Calculated properties

At the HSE06 level, Ni2In-type strontium difluoride shows a theoretical least direct gap of 8.16 eV, a density of 4.84 g/cm³ and an energy above competing phases of 172 meV/atom. In the lab, SrF2 (Fm-3m) shows a density of 4.24 g/cm³ (theoretical full density).

At the r2SCAN level, B3 C3 Fe23 in #160 shows an energy of formation of -0.01 eV per atom.

According to r2SCAN, α-molybdenum monoboride has a density of 8.58 g/cm³, an energy above competing phases of -106 meV/atom and a states at Fermi level of 0.32 per eV per atom. Experimentally, it has a density of 8.77 g/cm³ (α, tetragonal, theoretical density).

At the HSE06 level, H5 Pd1 Rb3 in #127 shows a theoretical band gap of 3.80 eV.

At the vdW-DF-cx level, Nb2 Se1 in #129 shows a net moment of 0.00 μB per atom.

According to HSE06, Ba3 N2 O1 Zn1 in #123 has a theoretical band gap of 1.29 eV.

According to r2SCAN+rVV10, NaMnCrTe2 in I-4m2 has a density of 4.87 g/cm³, an energy above competing phases of 85 meV/atom and a cohesive energy of 3.24 eV/atom.

According to r2SCAN, B3 Eu1 O6 in #146 has a largest atomic moment of 6.10 μB, a magnetisation of 0.84 T and a lead of parallel spins over the best other order of 4 meV per magnetic atom.

At the r2SCAN level, sodium niobium oxide in #227 shows a net moment of 0.00 μB per atom.

According to HSE06, As2 Li9 Sb1 in #164 has a net moment of 0.00 μB per atom.

At the r2SCAN+U level, Cr1 Mn3 O6 in #12 shows a volume of 11.0 Å³ per atom.

At the r2SCAN level, Fe6 Li4 O11 in #5 shows a largest atomic moment of 3.52 μB, a magnetisation of 0.00 T and a lead of parallel spins over the best other order of -438.1 meV per magnetic atom.

According to PBE, Ni2 Sc2 Sn1 in #127 has a net moment of 0.00 μB per atom.

At the r2SCAN+rVV10 level, Cs1 O6 P1 S1 in #11 shows a theoretical least direct gap of 5.80 eV.

According to PBEsol, N1 Sb2 Ti6 in #164 has a net moment of 0.00 μB per atom.

At the r2SCAN level, Hg1 Li1 Na1 S2 in #156 shows an electronic permittivity by r2SCAN of 5.59.

At the r2SCAN+rVV10 level, Sb1 Se2 Te1 Tl3 in #8 shows a shear modulus of 7 GPa and a Young's modulus of 19 GPa.

At the r2SCAN level, La2Mn2Ge3Si in I-4m2 shows a net moment of 0.04 μB per atom.

At the r2SCAN+rVV10 level, I7 In1 Rh2 in #43 shows a net moment of 0.00 μB per atom.

At the HSE06 level, nickel(III) fluoride in #148 shows a largest atomic moment of 1.74 μB, a magnetisation of 0.26 T and a lead of parallel spins over the best other order of 4 meV per magnetic atom.

According to r2SCAN, Co1 Ta2 V3 in #194 has a net moment of 0.00 μB per atom.

According to r2SCAN, Ba1 Bi1 Cl6 K1 in #163 has a volume of 34.8 Å³ per atom.

At the r2SCAN level, KNaMn4As4 in P4/mmm shows a volume of 21.4 Å³ per atom.

At the r2SCAN level, Pd1 Rh2 Zr6 in #140 shows an energy of formation of -0.55 eV per atom.

According to r2SCAN, Cr1 Se2 Tl1 in #160 has a net moment of 0.75 μB per atom.

According to HSE06, iron(III) phosphate in #1 has a theoretical least direct gap of 4.36 eV.

At the r2SCAN+rVV10 level, O6 Ra2 Tc1 Ti1 in #38 shows a density of 8.55 g/cm³, an energy above competing phases of 14 meV/atom and a cohesive energy of 6.08 eV/atom.

According to r2SCAN, NiAs-type NiTe in P63/mmc has an energy of formation of -0.15 eV per atom. In experiments on it, the formation enthalpy is -8.52 kcal/mol (NiAs type, 298 K).

According to r2SCAN, K2Ag4O3 in Imma has an energy of formation of -0.60 eV per atom.

At the r2SCAN level, Dy2 Sb4 Zn1 in #115 (remark: 4f levels left out) shows a theoretical band gap of 0.00 eV.

According to r2SCAN+rVV10, As3 Cl1 Hg2 in #15 has a volume of 24.7 Å³ per atom.

According to r2SCAN, Mn3 Pt4 Rh1 in #65 has a largest atomic moment of 4.01 μB, a magnetisation of 0.45 T, a size of the spin polarisation at Fermi level of 15 % and a lead of parallel spins over the best other order of -128 meV per magnetic atom.